First-principles data

1. Co (P63/mmc), interstitial B at the basal ⟨a⟩ edge dislocation, Burgers vector 1/3⟨11-20⟩, line along ⟨1-100⟩, glide plane (0001), one defect per 8.7 Å of line: r²SCAN on RPBE geometries (remark: this method missed its lab check in other metals; this method wrongly puts fcc cobalt below hcp) defect–dislocation binding energy, positive for attraction 0.50 eV
2. silicon (Fd-3m), triaxial tension, σ_1 = σ_2 = σ_3: HSE06 on r²SCAN geometries (remark: on a coarse k-mesh that may miss the band edges) E_g at the highest stress reached with r2SCAN 0.00 eV
3. ZrN (Fm-3m), Cl trapped at a vacancy of Zr, Cl next to 6 N and 4 Zr: r2SCAN meta-GGA ħω_min of the three Cl normal modes (frozen host) 31 meV, Cl vibrational energy ħω (middle of three modes, frozen host lattice) 31 meV, highest vibrational mode energy ħω of Cl (host atoms fixed) 42 meV
4. splitting of a free IrClBr3 molecule into neutral IrClBr2 and Br fragments: r²SCAN-D4//ωB97X-D3(BJ) (remark: not checked against measurements; a ground state's spin is unsure) bond dissociation energy at 0 K 2.00 eV
5. Cu2Mg Laves phase: RPBE + Boltzmann transport (remark: the same calculation in r2SCAN missed its lab check) ρ_ph(295 K) 4.56 μΩ cm, ρ_ph(373 K) 5.95 μΩ cm, ρ_ph(673 K) 11.4 μΩ cm
6. hcp Ru(0001) / Pmmn Cu3Al(100) junction, stack given from the bottom up, 4/1 in-plane cell matching, maximum strain 2.6%, parallel close-packed rows: DFT (PBEsol) (remark: the same calculation in r2SCAN missed its lab check; an idealized interface) work of adhesion between bottom Ru and top Cu3Al 4.18 J m⁻²
7. the gas-phase dissociation Rh(EtCp)(C2H4)⁻ → Rh(EtCp)⁻ + C2H4: ωB97M-V//ωB97X-D3(BJ) (remark: not checked against measurements) energy change on dissociation at 0 K 2.25 eV
8. Rh3LuB2 (P6/mmm): r2SCAN meta-GGA (remark: not checked against measurements) percentage B p character of the projected density of states at the Fermi level 19 %
9. gaseous CF3COOH, name: trifluoroacetic acid: ωB97M-V//ωB97X-D3(BJ) cation energy change on optimisation from the neutral molecule's geometry -0.43 eV
10. splitting of Rh(CH2CHCH2)(CO)2* into co-products Rh(CH2CHCH2)(CO)* and CO* on the (211) face of rhodium: RPBE//rev-vdW-DF2 (remark: this method puts whole depositions too far uphill) energy of reaction with all species adsorbed separately -0.48 eV
11. trinickel silicide (Pm-3m), boron interstitial, p(B2H6) = p(H2) = 1 bar, assuming no compound formation: r²SCAN+rVV10 on rescaled r²SCAN geometries (remark: not checked against measurements; beyond the dilute limit, so only a formal value) log10 of the boron solubility (atoms per host atom) at 400 °C -1.9, log10 of the boron solubility (atoms per host atom) at 800 °C 0.5
12. (010)-oriented monoclinic HfO2 between two (001)-oriented TiN electrodes with O added at an areal density of 3.7 nm⁻², added F atom (bonded to 5 Ti at 2.25 to 2.35 Å; in the electrode's outer plane) at F on N's site (in the electrode's outer plane) in a stack: r²SCAN ΔSCF (remark: atoms' shifts narrowly missed their lab check; one small model of the interface; the oxide's binding energies are probably too high) BE(F 1s) from the Fermi level after calibration against a single measured line 685.98 eV